Formula  Symmetry  Functional  Remark  E_mix (ref. Sr4SnS5 and Ba4SnS5, both I4/m) [meV atom⁻¹]
Ba2Sr2SnS5  Cm  SCAN  doubtful: it includes the strain energy of another functional's geometry  6.974